Computed values

With r2SCAN, we obtain for LaIrAgGe2 (P4/nmm) a net magnetization of 0.00 μ_B/atom. Calculations on TbTh2Al6 (P6/mmm) with r2SCAN (remark: 4f levels left out) yield a calculated band gap of 0.00 eV. Calculations on Pt2Ga2Ge (P63/mmc) with r2SCAN yield a calculated band gap of 0.00 eV. Calculations on 3R-tantalum carbosulfide with r²SCAN+rVV10 yield a density ρ of 9.19 g cm⁻³, an atomisation energy per atom of 7.15 eV per atom and a Fermi-level density of states of 0.13 per eV per atom. Calculations on LaTeCl (Pmmn) with r²SCAN+rVV10 yield a density ρ of 4.49 g cm⁻³, an energy above the convex hull of competing phases of 174 meV/atom and an atomisation energy per atom of 4.87 eV per atom. Calculations on the LaRhSi2 (021) surface (Cmcm) with r²SCAN+rVV10 yield an E_vac − EF of 2.89 eV. With r2SCAN, we obtain for the Y2AlSi2 (110) surface (Immm) a surface energy σ of 1.28 J/m2. With r²SCAN, initial state alone, we obtain for Be4B6O12Te (I-43m) (element: Te) an average tellurium 3d5/2 XPS binding energy (initial-state estimate) of 568.68 eV and a range of initial-state Te 3d5/2 binding energies across sites of 0.00 eV. Calculations on LiGa2Te4 (P-3m1) with r2SCAN yield a net magnetization of 0.00 μ_B/atom. Calculations on the Cd2P3Cl (110) surface (C2/c) with the study of adsorption in HSE06+D4 (starting from r²SCAN+rVV10's structures) yield an E_ads of CO (HSE06+D4) of -0.43 eV. With PBEsol, we obtain for Si: silicon with 2 C and 1 Ni added, and 1 Si removed, structure b2366e an E − E_start of -1.67 eV. With r²SCAN+rVV10, we obtain for MgTeO4 (P21/c) a calculated min. direct gap of 2.21 eV. With Band-to-band tunnelling model with HSE06 gap and PBE momentum matrix elements, we obtain for 4H-Al3GaN4 (thickness 3.2 µm, doping 2e15 cm⁻³) a tunneling current density at breakdown (log10) of -11.8 A/cm². Calculations on Mg2MnSbO6 (P1) with r²SCAN+U yield an enthalpy of formation of -2.34 eV per atom. Calculations on La2CeO5 (R-3m) with r2SCAN yield a calculated band gap of 2.26 eV. Calculations on the Ni2ZnGe (110) surface (Fm-3m) with PET-MAD yield a transition-state energy for H2 dissociation (MLIP energies and geometries) of -0.01 eV, a MLIP molecular adsorption energy of H2 (MLIP-relaxed structures) of -0.11 eV and a machine-learned force field (MLFF) energy of side-by-side H2 dissociation products at MLFF-optimized geometries of -0.46 eV.